Computed values

| formula | space group | system | functional | remark | result |
|---|---|---|---|---|---|
| SnMoTe4 | - | freestanding sheet | optB88-vdW | doubtful | work function φ 4.75 eV |
| orthorhombic dipotassium trisulfide (K2S3) | Cmc21, no. 36 | - | HSE06 | - | calculated min. direct gap 2.343 eV |
| tetragonal Ru4Pd4Ni | I4/mmm, no. 139 | - | r2SCAN | doubtful: two programs disagree under PBEsol | k at 589 nm 5.810 |
| IrAlO4 | Cmmm | - | TM | doubtful: it includes the strain energy of another functional's geometry | energy relative to the I41md ordering 54.19 meV atom⁻¹ |